Simulation summary

DFT-PBEsol run on tetragonal Sn₂HfRuO₆ (space group P4/mmm, #123) finished: volume = 12.8 Å³ per atom
DFT-PBEsol run on MoTaSe₄, freestanding sheet finished: work function = 4.92 eV
DFT-PBE run on cubic NbW (space group Pm3̄m, #221) finished: volume = 17.0 Å³ per atom
DFT-PBEsol run on tetragonal Sr₂PdZnO₄ (space group P4/mmm, #123) finished: theoretical band gap = 0.00 eV